Calculated properties

PBEsol predicts that ZrTi₃Si₄ (space group Pmmm) has a lattice constant a of 3.669 Å, a lattice constant b of 4.279 Å, a lattice constant c of 7.641 Å, a density of 4.805 g/cm³ and a mean distance to the nearest neighbour of 2.626 Å.

LDA gives Pt₂GeSi (space group Pmc2₁) (+1% biaxial strain in the (001) plane) a density of states within about 0.2 eV of the Fermi level of 0.241 states/eV per atom.

SevenNet-0 (machine-learned potential) gives TiSnTe₄ (space group P3m1) (remark: doubtful: it includes the strain energy of another functional's geometry) a formation energy of -0.43 eV/atom.

PBEsol predicts that ScInN₂ (space group P4/mmm) has a formation energy of -0.91 eV/atom.

PBE predicts that a sheet of SnGeBi4Te8 (+3.6% biaxial strain in its plane) (remark: doubtful) has a hole mass (harmonic mean over directions) of 0.515 m_e.

MACE-MPA-0+D3(BJ) (machine-learned potential) predicts that monoclinic In₂Ge₂O₇ (-1.2% uniaxial strain along [001]) has an energy relative to the unstrained cell of 0.757 meV/atom and a uniaxial stress, positive in tension of -1.514 GPa.

MACE-MPA-0 (machine-learned potential) predicts that InSnO3Br (space group Pmmm) (+2.4% biaxial strain in the (001) plane) has a volume of 17.3 Å³/atom.

CHGNet 0.3.0 (machine-learned potential) gives layered perovskite Sr₂RuO₄ (-3% biaxial strain in the (001) plane) an energy relative to the unstrained cell of 19.86 meV/atom and a mean in-plane stress, positive in tension of -9.022 GPa.